Compound	Space group	Case	Theory	Remark	Result
Al8SiCN4S2	Amm2	-4.5% uniaxial strain along [100]	DFT-HSE06	-	density of states within about 0.4 eV of the Fermi level 0.062 states/eV per atom
orthorhombic Au$_{5}$Mo	Cmmm	-	SevenNet-l3i5 (machine-learned potential)	not the ground state; without LO-TO splitting	highest zone-center phonon 125 cm-1
trigonal Al$_{2}$FeMn$_{4}$O	P$\bar{3}$m1	-	DFT-PBEsol	-	density of states within about 0.2 eV of the Fermi level 0.993 states/eV per atom; spin polarisation near the Fermi level 14.37 %; largest spin moment on one atom 2.368 μB
RuMo4Ni	P3m1	-	BEEF-vdW	doubtful: it includes the strain energy of another functional's geometry	formation energy 0.26 eV/atom
PdSn	Pnma	-0.8% uniaxial strain along [010]	DFT-PBEsol	-	density of states within about 0.2 eV of the Fermi level 0.238 states/eV per atom
orthorhombic V$_{5}$Nb	Cmmm	-	DFT-HSE06	-	volume 13.9 Å³/atom
tetragonal RuTa$_{2}$Ge$_{2}$	P4/mbm	-	DFT-r2SCAN	-	density 12.70 g/cm³; mean distance to the nearest neighbour 2.521 Å; lattice constant a 6.202 Å; lattice constant c 4.134 Å; mean distance from the Ta site to its 15 nearest neighbours 3.001 Å
TiBi2ScO6	R3	-	DFT-r2SCAN	without LO-TO splitting	highest zone-center phonon 672 cm-1
monoclinic vanadium(IV) fluoride	P2$_{1}$/c	in the ferromagnetic phase	rev-vdW-DF2	-	magnetic moment 0.20 μB/atom
rhombohedral GaIn$_{3}$Se$_{3}$S	R3m	shear strain of +1.2% between the [11$\bar{2}$0] and [0001] directions	rev-vdW-DF2	-	calculated band gap 0.25 eV
monoclinic Hf$_{3}$S$_{3}$Se$_{2}$Te	Cm	in the unit cell of Mo$_{3}$S$_{3}$Se$_{2}$Te	r2SCAN+D3(BJ)	-	density of states within about 0.2 eV of the Fermi level 0.365 states/eV per atom
monoclinic VTeS	P2/m	magnetic moments reversed on every other (001) plane	rVV10	-	magnetic moment 0.00 μB/atom
hexagonal Zr$_{6}$GeSb$_{2}$	P$\bar{6}$	-	DFT-PBEsol	-	volume 21.3 Å³/atom
cubic HoLiRb$_{2}$F$_{6}$	Fm$\bar{3}$m	-	DFT-HSE06	-	calculated band gap 7.86 eV
tetragonal Ac$_{2}$ZnO$_{4}$	I4/mmm	ε$_{biax}$ = -0.5% in the (001) plane	DFT-r2SCAN	-	electron effective mass 0.49 m_e
hexagonal titanium monocarbide	P6$_{3}$/mmc	-	SCAN	-	density of states within about 0.2 eV of the Fermi level 0.239 states/eV per atom; mean Fermi velocity 4.463 10⁵ m/s
Be3CdHg3S7	R3m	-	DFT-PBEsol	doubtful: the gap is so narrow that the bands may be inverted	hole mass (harmonic mean over directions) 0.218 m_e
Nb4LiAlC2	P-6m2	on the lattice of Nb4ZnAlC2	BLYP	-	density of states within about 0.2 eV of the Fermi level 0.613 states/eV per atom
rhombohedral AlLaS$_{3}$	R$\bar{3}$c	-3% strain applied along the [1$\bar{1}$00] axis	DFT-HSE06	-	lattice constant a 6.626 Å; lattice constant c 15.62 Å; density 4.293 g/cm³; mean distance to the nearest neighbour 2.458 Å; shortest distance from S to its first shell of neighbours 2.364 Å; longest distance from S to its first shell of neighbours 2.457 Å
orthorhombic Pb$_{2}$BaTe$_{2}$Se	Immm	-	DFT-r2SCAN	-	density 6.866 g/cm³; mean distance to the nearest neighbour 3.231 Å; lattice constant a 4.663 Å; lattice constant b 6.558 Å; lattice constant c 14.01 Å; mean distance from the Ba site to its 6 nearest neighbours 3.393 Å
cubic MnSc$_{6}$GeN	F$\bar{4}$3m	-	PET-OMat-S (machine-learned potential)	-	longitudinal speed of sound in a polycrystal 5.785 km/s; transverse speed of sound in a polycrystal 3.161 km/s; elastic Debye temperature 394.6 K
cubic cuprous phosphate	P$\bar{4}$3m	-	PBEsol+D3(BJ)	-	density of states within about 0.2 eV of the Fermi level 0.245 states/eV per atom
rhombohedral B$_{2}$Al$_{5}$As$_{4}$Bi$_{3}$	R3m	in the unit cell of B$_{2}$Al$_{5}$As$_{4}$Sb$_{3}$	DFT-PBEsol	-	density of states within about 0.4 eV of the Fermi level 0.153 states/eV per atom
HfZrPt12In2	I4/mmm	+4.5% biaxial strain in the (110) plane, other dimensions held	HSE12s	-	density of states within about 0.4 eV of the Fermi level 0.406 states/eV per atom; energy relative to the unstrained cell 84.29 meV/atom; mean in-plane stress, positive in tension 16.50 GPa
Ba3Lu2O6	I4/mmm	-	DFT-HSE06	-	calculated band gap 3.89 eV
trigonal FeCs$_{2}$F$_{6}$	P$\bar{3}$m1	magnetic moments reversed on every other (10$\bar{1}$1) plane	DFT-HSE06	-	magnetic moment 0.00 μB/atom
NbTa7	P4/mmm	-	DFT-r2SCAN	-	density 15.60 g/cm³; mean distance to the nearest neighbour 2.863 Å; lattice constant a 4.694 Å; lattice constant c 6.571 Å; mean distance from the Nb site to its 8 nearest neighbours 2.862 Å
tetragonal Cu$_{2}$Hf$_{2}$GeSiAs$_{2}$	P$\bar{4}$m2	-	DFT-r2SCAN	-	lattice constant a 3.654 Å; lattice constant c 9.651 Å; density 9.469 g/cm³; mean distance to the nearest neighbour 2.590 Å
monoclinic GaPdCa	P2$_{1}$/c	ε$_{biax}$ = +1% in the (100) plane	DFT-r2SCAN	-	density of states within about 0.4 eV of the Fermi level 0.384 states/eV per atom; energy relative to the unstrained cell 1.009 meV/atom; mean in-plane stress, positive in tension 0.751 GPa
rhombohedral Mn$_{4}$MgS$_{3}$Se$_{2}$	R3m	-	PBEsol+DMFT	not the ground state	largest lasting moment of a d shell in the paramagnet 4.810 μB; largest instantaneous moment of a d shell 4.830 μB
hexagonal Sn$_{2}$AuNi$_{3}$	P6$_{3}$/mmc	ε$_{biax}$ = +1.5% in the (0001) plane, all other strains zero	vdW-DF2	-	density of states within about 0.4 eV of the Fermi level 0.561 states/eV per atom
tetragonal Sn$_{2}$InCo$_{4}$Sb	I4/mmm	-	MACE-MPA-0 (machine-learned potential)	-	formation energy 0.37 eV/atom